Computed values

r²SCAN+rVV10 run on Cu2InAlTe4 (space group I-42m), (001) surface, ending in half a plane of Cu over 2 Te finished: tensile surface stress averaged over directions = 0.1 N/m
r²SCAN+rVV10 run on CuGa2Se4O12 (space group P21/c) finished: exfoliation energy = 20.1 meV/Å², exfoliation energy = 36 meV/atom, layer ionisation energy = 6.29 eV, layer electron affinity = 4.38 eV
r²SCAN with HSE06 band edges run on Cd3MgO4 (space group Pmmm), O_i center, growth conditions giving the lowest defect formation energy (remark: further charges may be stable) finished: formation energy with Fermi level at valence band top (charge 0) = 2.18 eV, formation energy with Fermi level at valence band top (charge -1) = 4.29 eV
r2SCAN run on Sc3Te (space group Cmcm), (021) surface, ending in Sc over ScTe finished: tensile surface stress averaged over directions = 1.1 N/m
r2SCAN run on (010)-oriented ZnNa2S2 surface (space group Ibam), Na-terminated, with S beneath, from the bulk band edges finished: electron affinity = 1.9 eV
r2SCAN run on (0001)-oriented alpha-aluminum fluoride surface, terminated by a half-occupied layer of F, with Al beneath finished: surface energy = 1.4 J/m2
r2SCAN run on Fe5B2P (space group I4/mcm), (001) surface, ending in half a plane of P over 2 Fe finished: moment within spheres of topmost atoms (Fe) = 2.29 μB
r2SCAN run on Y2Cu2O5 (space group Pnma), (001) surface, ending in CuO2 over Y2CuO3, from the bulk band edges finished: ionization energy = 4.7 eV